Relaxed structures from a DFT study of interstitial Cu at the P core of the 30° Shockley partial in GaP (F-43m)

They can include metastable forms and reference structures, such as a clean host or a free molecule. Learned potentials proposed many of the starting structures, and made any amorphous part.

The defect in the dipole's cell (CuGa288P288, charge +1), relaxed in r2SCAN:
577
Lattice="20.6184 -18.908 0.9328 19.5518 18.908 -0.8187 0 0 15.4207" pbc="T T T"
P 12.014 9.053 -0.346
Ga 27.622 9.825 -0.275
P 16.538 5.899 -0.177
Ga 25.443 6.67 -0.196
P 18.742 9.034 -0.156
P 25.412 9.027 -0.2
Ga 14.263 9.83 -0.225
Ga 20.971 9.815 -0.15
P 14.287 12.192 -0.198
P 21.075 2.74 -0.068
Ga 16.611 3.547 -0.116
Ga 23.293 3.529 -0.091
P 23.225 5.887 -0.144
Ga 18.773 6.678 -0.144
P 20.969 12.174 -0.116
Ga 16.53 12.972 -0.126
Ga 23.189 12.956 -0.144
P 23.209 15.317 -0.071
Ga 21.186 0.382 0.047
P 16.592 15.332 -0.042
Ga 18.833 16.132 -0.017
P 12.483 -0.457 0.118
Ga 14.636 0.39 0.055
Ga 25.829 -2.746 0.23
Ga 12.493 -2.827 0.272
P 28.167 -6.667 0.387
P 30.427 -3.449 0.388
Ga 10.315 -6.067 0.452
Ga 30.407 -5.833 0.48
P 10.344 -3.748 0.457
P 8.069 -6.74 0.571
Ga 5.859 -2.796 0.687
Ga 32.695 -2.701 0.826
P 5.902 -0.415 0.82
Ga 3.752 0.423 0.928
P 39.643 -0.408 1.061
Ga 37.439 0.395 1.119
P 32.87 -0.356 1.229
P 4.05 2.772 1.154
Ga 6.309 3.552 1.212
P 6.377 5.91 1.315
Ga 33.165 3.601 1.442
P 33.2 5.951 1.478
Ga 8.623 6.677 1.492
P 9.191 -0.61 1.613
P 10.97 2.709 1.559
P 30.954 2.885 1.609
Ga 28.761 6.726 1.611
P 28.744 9.074 1.632
Ga 10.893 9.865 1.557
Ga 13.236 3.578 1.673
P 13.164 5.918 1.656
P 26.561 5.9 1.723
Ga 15.413 6.691 1.733
P 15.389 9.047 1.717
Ga 24.303 9.809 1.736
P 17.735 2.742 1.831
P 24.408 2.746 1.84
Ga 19.964 3.532 1.848
Ga 26.618 3.538 1.777
P 19.888 5.889 1.792
Ga 22.115 6.671 1.784
P 22.081 9.029 1.774
Ga 17.628 9.825 1.769
P 17.638 12.184 1.804
P 24.294 12.167 1.766
Ga 19.869 12.969 1.822
P 28.888 -0.392 1.883
Ga 11.284 0.325 1.937
Ga 24.539 0.387 1.938
P 19.918 15.33 1.903
Ga 22.143 16.128 1.885
P 15.657 -0.406 2.034
P 22.326 -0.405 1.974
Ga 17.873 0.386 1.995
P 18.01 -16.144 2.121
Ga 20.23 -15.345 2.089
P 20.235 -3.546 2.109
Ga 15.786 -2.769 2.136
Ga 22.46 -2.762 2.111
P 20.294 -12.984 2.165
Ga 15.863 -12.185 2.222
Ga 22.522 -12.196 2.174
P 15.868 -9.828 2.246
P 22.548 -9.835 2.202
Ga 18.088 -9.047 2.204
Ga 24.781 -9.05 2.244
P 18.068 -6.688 2.189
P 24.777 -6.689 2.219
Ga 20.291 -5.905 2.173
P 13.577 -3.563 2.219
P 26.974 -3.535 2.199
Ga 29.206 -2.709 2.239
Ga 30.942 0.627 2.241
Ga 13.613 -5.93 2.265
Ga 27.013 -5.895 2.288
Ga 9.186 -2.903 2.309
P 29.276 -9.857 2.389
Ga 11.419 -9.079 2.372
P 11.404 -6.726 2.401
P 31.533 -6.665 2.443
Ga 6.956 -5.966 2.512
P 6.971 -3.612 2.563
Ga 7.195 0.383 2.633
Ga 33.786 -5.909 2.652
P 33.839 -3.549 2.735
Ga 36.104 -2.777 2.827
P 2.732 -0.409 2.862
Ga 0.532 0.402 2.918
P 36.339 -0.419 3.028
Ga 34.146 0.361 3.126
P 7.474 2.704 3.13
P 34.249 2.752 3.326
Ga 9.716 3.482 3.422
Ga 32.097 6.718 3.425
Ga 29.888 3.694 3.548
P 9.772 5.852 3.453
P 29.859 6.018 3.539
P 12.015 9.047 3.513
Cu 12.107 2.127 3.57
Ga 12.013 6.673 3.563
Ga 14.261 9.832 3.634
Ga 27.635 9.832 3.577
P 14.391 2.747 3.724
P 27.729 2.756 3.697
Ga 16.663 3.561 3.746
P 16.533 5.905 3.683
P 23.232 5.89 3.709
Ga 18.776 6.68 3.714
Ga 25.451 6.68 3.656
P 18.744 9.037 3.699
P 25.419 9.039 3.654
Ga 20.975 9.819 3.705
P 14.279 12.196 3.661
P 20.981 12.181 3.738
Ga 16.522 12.972 3.734
Ga 23.205 12.967 3.711
Ga 27.804 0.373 3.827
P 21.079 2.743 3.787
Ga 23.296 3.531 3.762
P 16.575 15.332 3.823
P 23.256 15.333 3.781
Ga 18.813 16.13 3.843
P 19.009 -0.405 3.914
P 25.607 -0.406 3.904
Ga 21.218 0.386 3.893
P 21.33 -16.139 4.011
Ga 23.564 -15.338 4.023
Ga 19.12 -2.764 4.028
Ga 14.525 0.367 3.953
Ga 16.902 -15.35 4.066
P 16.961 -12.985 4.134
P 23.637 -12.979 4.105
Ga 19.181 -12.196 4.1
P 19.198 -9.834 4.129
Ga 21.425 -9.049 4.126
P 21.411 -6.689 4.109
Ga 16.956 -5.913 4.118
Ga 23.642 -5.908 4.132
P 16.905 -3.552 4.06
P 23.588 -3.55 4.061
Ga 12.444 -2.797 4.133
Ga 25.819 -2.755 4.093
P 12.229 -0.399 4.061
Ga 25.874 -12.193 4.167
P 25.913 -9.829 4.186
Ga 14.759 -9.056 4.186
P 14.739 -6.699 4.177
P 28.171 -6.664 4.241
P 30.442 -3.445 4.238
P 12.546 -9.846 4.268
Ga 28.155 -9.039 4.291
Ga 10.262 -5.906 4.317
Ga 30.413 -5.83 4.333
P 10.22 -3.505 4.33
P 8.062 -6.719 4.427
Ga 5.933 -2.795 4.539
P 6.184 -0.426 4.638
Ga 32.732 -2.732 4.669
Ga 31.011 0.623 4.723
Ga 3.934 0.396 4.752
P 39.579 -0.409 4.933
Ga 37.378 0.398 5.002
P 4.085 2.759 5
P 33.061 -0.413 5.073
Ga 6.333 3.54 5.062
P 6.389 5.903 5.16
Ga 33.186 3.607 5.277
P 33.208 5.955 5.333
Ga 8.631 6.673 5.345
P 30.989 2.869 5.426
Ga 10.892 9.867 5.414
P 10.942 2.657 5.536
P 13.152 5.887 5.521
Ga 28.756 6.734 5.49
P 28.742 9.079 5.495
Ga 26.61 3.542 5.613
P 19.89 5.889 5.648
P 26.556 5.904 5.579
Ga 15.402 6.677 5.602
Ga 22.116 6.669 5.637
P 15.385 9.037 5.572
P 22.08 9.027 5.629
Ga 17.625 9.819 5.625
Ga 24.301 9.804 5.593
P 24.289 12.161 5.627
P 29.066 -0.342 5.728
P 17.737 2.744 5.701
P 24.401 2.746 5.696
Ga 13.239 3.536 5.663
Ga 19.966 3.532 5.706
P 17.64 12.179 5.656
Ga 19.871 12.968 5.673
P 19.924 15.33 5.747
Ga 22.149 16.133 5.725
P 22.303 -0.407 5.846
Ga 17.892 0.386 5.819
Ga 24.507 0.387 5.818
Ga 20.22 -15.342 5.948
P 15.688 -0.417 5.856
P 17.996 -16.142 5.98
P 20.29 -12.981 6.021
Ga 22.518 -12.188 6.031
P 18.066 -6.687 6.05
Ga 20.29 -5.906 6.032
P 13.578 -3.566 6.049
P 20.232 -3.547 5.971
Ga 15.788 -2.778 5.98
Ga 22.456 -2.763 5.97
Ga 15.868 -12.182 6.076
P 15.869 -9.825 6.106
P 22.548 -9.828 6.057
Ga 18.089 -9.046 6.062
Ga 24.784 -9.043 6.102
P 24.784 -6.68 6.074
Ga 13.617 -5.931 6.104
Ga 27.023 -5.883 6.142
P 26.996 -3.518 6.051
Ga 29.235 -2.677 6.087
Ga 11.156 0.337 6.104
P 29.279 -9.86 6.241
Ga 11.419 -9.083 6.195
P 11.407 -6.731 6.193
P 31.531 -6.664 6.299
Ga 6.95 -5.978 6.38
Ga 9.154 -2.898 6.385
Ga 33.782 -5.906 6.518
P 6.947 -3.629 6.458
P 33.827 -3.545 6.614
Ga 36.088 -2.766 6.694
P 2.763 -0.402 6.652
Ga 0.558 0.403 6.725
Ga 7.076 0.407 6.689
P 36.269 -0.403 6.925
Ga 34.058 0.42 7.048
P 7.454 2.738 7.008
P 9.14 -0.608 7.086
P 34.236 2.784 7.193
P 9.765 5.864 7.312
Ga 32.089 6.724 7.279
Ga 9.722 3.495 7.375
Ga 29.895 3.59 7.383
P 29.874 5.949 7.385
Ga 12.011 6.679 7.424
P 12.016 9.051 7.367
Ga 27.622 9.825 7.436
P 27.711 2.772 7.542
P 16.538 5.898 7.54
Ga 25.443 6.67 7.515
P 25.412 9.027 7.511
Ga 14.263 9.829 7.489
P 14.287 12.192 7.513
Ga 27.882 0.419 7.62
P 14.392 2.731 7.587
P 21.074 2.741 7.647
Ga 16.614 3.545 7.611
Ga 23.293 3.529 7.62
P 23.225 5.887 7.567
Ga 18.773 6.678 7.569
P 18.742 9.034 7.556
Ga 20.971 9.815 7.561
P 20.969 12.174 7.594
Ga 16.53 12.972 7.585
Ga 23.19 12.956 7.567
P 23.21 15.317 7.639
P 25.667 -0.393 7.731
P 16.592 15.331 7.668
Ga 18.833 16.132 7.693
P 18.972 -0.402 7.78
Ga 14.633 0.383 7.781
Ga 21.187 0.383 7.759
P 21.338 -16.139 7.856
Ga 16.902 -15.346 7.928
Ga 23.573 -15.341 7.865
P 16.889 -3.549 7.922
P 23.598 -3.543 7.913
Ga 19.106 -2.761 7.886
Ga 25.829 -2.746 7.94
P 12.48 -0.458 7.878
P 16.961 -12.983 7.991
P 23.641 -12.981 7.951
Ga 19.181 -12.195 7.958
Ga 25.881 -12.204 8.017
P 19.201 -9.833 7.984
P 25.914 -9.836 8.038
Ga 14.748 -9.052 8.041
Ga 21.427 -9.047 7.983
P 14.724 -6.692 8.035
P 21.416 -6.687 7.964
Ga 16.944 -5.91 7.977
Ga 23.647 -5.902 7.986
Ga 12.493 -2.825 7.999
P 12.527 -9.827 8.124
Ga 28.155 -9.044 8.144
P 28.168 -6.668 8.097
P 30.427 -3.449 8.098
Ga 10.315 -6.067 8.165
Ga 30.407 -5.833 8.19
P 10.345 -3.751 8.174
P 8.069 -6.741 8.283
Ga 5.861 -2.793 8.4
Ga 32.695 -2.701 8.537
P 5.903 -0.413 8.537
Ga 3.753 0.424 8.64
P 39.643 -0.408 8.77
Ga 37.438 0.395 8.828
P 32.87 -0.356 8.939
P 4.054 2.773 8.864
Ga 6.318 3.547 8.929
P 6.381 5.908 9.026
Ga 33.165 3.601 9.152
P 33.2 5.951 9.187
Ga 8.63 6.673 9.209
P 9.208 -0.61 9.344
P 10.985 2.694 9.327
P 30.954 2.885 9.319
Ga 28.76 6.726 9.321
P 28.743 9.072 9.342
Ga 10.892 9.866 9.269
P 13.163 5.895 9.371
P 26.561 5.899 9.434
P 15.387 9.042 9.429
Ga 24.302 9.808 9.447
Ga 13.212 3.537 9.455
Ga 26.618 3.537 9.487
P 19.887 5.888 9.504
Ga 15.404 6.682 9.452
Ga 22.113 6.67 9.495
P 22.081 9.028 9.484
Ga 17.625 9.822 9.481
P 17.637 12.182 9.515
P 24.294 12.166 9.477
Ga 19.868 12.968 9.532
P 28.888 -0.392 9.593
Ga 24.539 0.387 9.648
P 17.731 2.745 9.557
P 24.408 2.745 9.551
Ga 19.957 3.531 9.564
P 19.917 15.33 9.613
Ga 22.142 16.128 9.595
P 22.326 -0.405 9.686
Ga 11.298 0.367 9.716
Ga 17.868 0.39 9.707
P 18.009 -16.144 9.831
Ga 20.229 -15.344 9.799
P 20.236 -3.546 9.82
Ga 22.46 -2.762 9.821
P 15.656 -0.406 9.757
P 20.294 -12.984 9.874
Ga 15.863 -12.185 9.932
Ga 22.522 -12.195 9.884
P 22.548 -9.834 9.912
Ga 18.088 -9.048 9.915
P 18.068 -6.689 9.9
P 24.777 -6.688 9.929
Ga 20.291 -5.905 9.883
P 13.576 -3.57 9.94
P 26.974 -3.535 9.908
Ga 15.781 -2.766 9.85
Ga 29.206 -2.709 9.949
P 15.867 -9.828 9.956
Ga 24.781 -9.049 9.954
Ga 13.613 -5.931 9.978
Ga 27.013 -5.894 9.998
Ga 9.187 -2.9 10.027
Ga 30.942 0.627 9.952
P 29.278 -9.859 10.099
Ga 11.419 -9.081 10.083
P 11.405 -6.73 10.112
P 31.533 -6.665 10.153
Ga 6.955 -5.966 10.223
P 6.972 -3.613 10.274
Ga 7.206 0.389 10.345
Ga 33.786 -5.909 10.363
P 33.839 -3.548 10.446
Ga 36.104 -2.777 10.537
P 2.729 -0.41 10.571
Ga 0.531 0.402 10.628
P 36.339 -0.419 10.738
Ga 34.146 0.362 10.836
P 7.492 2.71 10.84
P 34.248 2.752 11.037
Ga 32.097 6.717 11.136
Ga 9.767 3.452 11.171
P 9.771 5.84 11.163
P 29.859 6.017 11.25
P 12.015 9.047 11.222
Ga 29.888 3.694 11.258
Ga 12.009 6.671 11.269
Ga 14.259 9.832 11.344
Ga 27.633 9.829 11.288
P 14.352 2.74 11.417
P 27.729 2.755 11.408
P 16.53 5.89 11.393
P 23.232 5.889 11.42
Ga 18.766 6.674 11.424
Ga 25.45 6.679 11.367
P 18.742 9.033 11.41
P 25.417 9.037 11.364
Ga 20.972 9.817 11.416
P 14.279 12.197 11.371
P 20.98 12.179 11.448
Ga 16.522 12.972 11.445
Ga 23.204 12.966 11.421
Ga 27.804 0.373 11.537
P 21.08 2.743 11.498
Ga 16.593 3.532 11.46
Ga 23.295 3.53 11.473
P 16.575 15.332 11.534
P 23.254 15.332 11.491
P 19.008 -0.404 11.625
P 25.607 -0.406 11.615
Ga 14.475 0.389 11.649
Ga 21.216 0.386 11.604
Ga 18.813 16.13 11.553
P 21.328 -16.139 11.72
Ga 23.562 -15.338 11.729
Ga 19.118 -2.762 11.739
Ga 16.902 -15.35 11.776
P 16.961 -12.985 11.844
P 23.636 -12.979 11.814
Ga 19.181 -12.197 11.81
P 19.198 -9.834 11.839
Ga 21.425 -9.049 11.836
P 21.411 -6.689 11.82
Ga 16.955 -5.912 11.83
Ga 23.642 -5.908 11.843
P 16.905 -3.553 11.771
P 23.589 -3.55 11.771
Ga 25.819 -2.755 11.803
P 12.231 -0.421 11.754
Ga 25.875 -12.193 11.875
P 25.913 -9.829 11.895
Ga 14.759 -9.058 11.896
P 14.741 -6.703 11.888
P 30.442 -3.443 11.949
Ga 12.439 -2.779 11.85
P 12.547 -9.847 11.979
Ga 28.154 -9.037 11.998
P 28.171 -6.662 11.951
Ga 10.261 -5.911 12.028
Ga 30.412 -5.829 12.042
P 10.223 -3.517 12.041
P 8.061 -6.723 12.137
Ga 5.931 -2.795 12.248
P 6.179 -0.425 12.342
Ga 32.732 -2.732 12.379
Ga 31.011 0.623 12.433
Ga 3.932 0.396 12.46
P 39.579 -0.409 12.643
Ga 37.378 0.398 12.712
P 4.079 2.759 12.707
P 33.061 -0.413 12.784
Ga 6.326 3.539 12.754
P 6.387 5.903 12.868
Ga 33.186 3.607 12.987
P 33.208 5.955 13.044
Ga 8.63 6.679 13.042
P 30.99 2.869 13.136
Ga 10.892 9.87 13.12
P 10.943 2.669 13.195
P 13.151 5.88 13.225
Ga 28.756 6.733 13.201
P 28.742 9.078 13.205
Ga 13.191 3.515 13.301
Ga 26.61 3.542 13.323
P 26.556 5.903 13.289
Ga 15.397 6.674 13.302
Ga 22.115 6.669 13.347
P 15.384 9.035 13.28
P 22.08 9.027 13.339
Ga 17.624 9.818 13.333
Ga 24.301 9.804 13.302
P 24.289 12.161 13.337
P 29.067 -0.342 13.439
P 17.734 2.746 13.401
P 24.402 2.745 13.406
Ga 19.959 3.531 13.413
P 19.889 5.888 13.357
P 17.64 12.178 13.366
Ga 19.871 12.968 13.383
Ga 22.148 16.133 13.434
P 15.676 -0.408 13.544
Ga 17.882 0.39 13.524
Ga 24.507 0.386 13.529
P 19.923 15.329 13.458
P 22.303 -0.408 13.556
P 17.996 -16.142 13.69
Ga 20.22 -15.342 13.657
P 20.289 -12.982 13.731
Ga 22.517 -12.189 13.74
Ga 20.29 -5.906 13.742
P 20.232 -3.547 13.681
Ga 15.783 -2.769 13.686
Ga 22.456 -2.763 13.68
Ga 11.166 0.36 13.749
Ga 15.868 -12.182 13.787
P 15.869 -9.826 13.817
P 22.548 -9.828 13.767
Ga 18.089 -9.047 13.773
Ga 24.784 -9.043 13.811
P 18.067 -6.688 13.76
P 24.785 -6.68 13.785
Ga 13.618 -5.935 13.814
P 13.579 -3.574 13.752
P 26.996 -3.518 13.761
Ga 29.235 -2.677 13.798
P 29.277 -9.855 13.949
Ga 11.419 -9.085 13.906
P 11.408 -6.735 13.903
Ga 27.023 -5.882 13.852
P 31.53 -6.662 14.009
Ga 6.95 -5.977 14.089
Ga 9.154 -2.895 14.086
Ga 33.782 -5.905 14.227
P 6.948 -3.627 14.167
P 33.827 -3.544 14.324
Ga 36.088 -2.765 14.404
P 2.762 -0.403 14.361
Ga 0.557 0.403 14.435
Ga 7.075 0.403 14.389
P 36.269 -0.403 14.636
P 7.432 2.738 14.71
P 9.15 -0.598 14.769
Ga 34.058 0.42 14.759
P 34.236 2.784 14.903
Ga 9.693 3.511 14.959
P 9.758 5.873 15.016
Ga 32.09 6.723 14.99
Ga 29.895 3.59 15.093
P 29.874 5.949 15.096
Ga 12.009 6.682 15.115
Ga 27.882 0.419 15.33
P 14.386 2.734 15.251
P 27.711 2.772 15.253
P 25.667 -0.394 15.441
P 18.969 -0.402 15.485
P 21.337 -16.139 15.567
Ga 16.902 -15.346 15.639
Ga 23.571 -15.341 15.573
P 16.888 -3.547 15.626
P 23.598 -3.543 15.624
Ga 19.106 -2.761 15.594
P 16.961 -12.983 15.702
P 23.64 -12.981 15.661
Ga 19.182 -12.196 15.668
Ga 25.88 -12.203 15.723
P 19.202 -9.834 15.695
P 25.914 -9.836 15.748
Ga 21.428 -9.048 15.693
P 14.724 -6.692 15.745
P 21.416 -6.687 15.674
Ga 16.944 -5.909 15.686
Ga 23.647 -5.903 15.697
P 12.527 -9.827 15.835
Ga 14.748 -9.053 15.752
Ga 28.154 -9.043 15.853
